First-principles data

a-Ga-Zn-O (cation ratio Ga:Zn = 2:1), Zn atom (bonded to 3 O; to 4 O without the defect; 3.65 Å from the defect) at interstitial H (charge -1; as H on metal; nearest metals Ga at 1.5 Å, Zn at 2.2 Å, Ga at 2.7 Å, Ga at 3.2 Å and Zn at 3.7 Å) / r²SCAN (remark: not checked against measurements; a learned potential made the glass; usually not the lowest form at this charge; without the cell's charged background, about 0.2 eV higher per unit of positive charge; with the core hole its sign may differ) / initial-state chemical shift of the Zn 1s binding energy from its mean in the defect-free film: 0.98 eV / Zn 1s binding energy shift in the initial-state approximation, relative to the same atom without the defect: 0.08 eV